{"formula": "PbLuAuS3", "sg": "Cmcm", "xc": "r2SCAN", "ΔEf [eV atom⁻¹]": -1.20}